DFT results

RPBE run on O at the Σ5 (210)[001] symmetric tilt grain boundary in bcc W, 1.11 solute atoms per nm² (remark: the same calculation in r2SCAN missed its lab check) finished: lowest segregation energy E_seg,min with respect to the most stable solute site in bulk W (negative if bound) = -3.11 eV